DFT results

Crystal	Symmetry	Functional	Remark	ΔH_mix relative to WSnTe4 (Cm) and WSnS4 (Cm) [meV per atom]
triclinic W2Sn2Te5S3	#1	HSEsol	doubtful: it includes the strain energy of another functional's geometry	-8.884